Simulation summary

* Ag₄AlAu (010) [Cmmm, orthorhombic], 6.3 Å thick: r²SCAN (remark: doubtful: the k-mesh, or the interpolation on it, may be too coarse) mean density of states in a window of roughly ±0.2 eV centred on E_F 0.395 states/eV per atom
* C₂NTa₄ (11-20) [R-3m, rhombohedral], 7.8 Å thick: DFT-LDA mean density of states in a window of roughly ±0.2 eV centred on E_F 0.587 states/eV per atom
* In₅Ni₂Zr [I4/mmm, tetragonal]: r²SCAN mean density of states in a window of roughly ±0.2 eV centred on E_F 0.359 states/eV per atom
* AuZn₅ (100) [P2₁/m, monoclinic], 7.7 Å thick: HSEsol mean density of states in a window of roughly ±0.2 eV centred on E_F 0.307 states/eV per atom
* CrS₆Ta₂ [C2/m, monoclinic], 2D sheet, 1-layer slab: rVV10 mean density of states in a window of roughly ±0.2 eV centred on E_F 0.323 states/eV per atom, spin polarization ratio near the Fermi energy -51.80 %, maximum site-projected spin moment 2.373 μ_B
* AgIn₂Ni₂, slab cut parallel to the (11-20) plane, ~9 Å thick, outermost Ag replaced by Co: HSE mean density of states in a window of roughly ±0.2 eV centred on E_F 0.417 states/eV per atom, spin polarization ratio near the Fermi energy -6.62 %, maximum site-projected spin moment 2.063 μ_B
* Pt5Sn [C2/m]: GGA-PBEsol mean density of states in a window of roughly ±0.2 eV centred on E_F 0.816 states/eV per atom, VRH shear modulus G 53.71 GPa, polycrystalline Young's modulus (Hill) 150.2 GPa, Poisson's ratio (Hill) 0.398, polycrystalline longitudinal elastic wave velocity v_l 4.065 km s⁻¹, transverse elastic wave velocity in the polycrystal 1.670 km s⁻¹
* Co₃Cu, slab cut parallel to the (11-20) plane, slab thickness ca. 7 Å, Miller indices {110} in the underlying cubic lattice, Pt substitution at the outermost Cu positions: HSE mean density of states in a window of roughly ±0.2 eV centred on E_F 0.244 states/eV per atom, spin polarization ratio near the Fermi energy 5.36 %, maximum site-projected spin moment 2.206 μ_B
* SrNi4Sn2, (101) film, about 8 Å thick: rev-vdW-DF2 mean density of states in a window of roughly ±0.2 eV centred on E_F 0.752 states/eV per atom
* CuGe₂P₃ (010) [Imm2, orthorhombic], 11.3 Å thick: GGA-PBEsol mean density of states in a window of roughly ±0.2 eV centred on E_F 0.153 states/eV per atom
* Au₆BaSr₂, slab cut parallel to the (10-10) plane, t_film ≈ 7 Å, surface ∥ parent {11-20}_hex: GGA-PBEsol mean density of states in a window of roughly ±0.2 eV centred on E_F 0.266 states/eV per atom
* SbTeY₂ [P4/mmm, tetragonal]: r²SCAN mean density of states in a window of roughly ±0.2 eV centred on E_F 0.366 states/eV per atom, mean Fermi velocity ⟨v_F⟩ 7.351 10⁵ m/s